DFT results

We ran HSE06 (partly with r²SCAN force constants) + T-matrix on C-site Ta in 4H-SiC (4H, Ta_C(k), q = +1, Ta atom relaxed off-site) (remark: not checked against measurements; the defect's scattering is probably a little low; a weak resonance can come from the cell's size; from a small supercell, whose images affect the defect strongly) and found that its resonant frequency of phonon–defect scattering is 3.5 THz.